bare Cu(111), inhibitor layer of pyrrole (bound by pyrrole → C4H4N* + ½ H2), 1.48 nm² cell / optB88-vdW//r2SCAN+rVV10 (remark: r2SCAN+rVV10 missed its lab check on layers' densities and losses; the full layer is unfavourable at 200 °C and 100 Pa) / reaction energy per added molecule (from 3.4 to 4 per nm²) -0.07 eV / reaction energy per added molecule (from 4 to 4.7 per nm²) 0.39 eV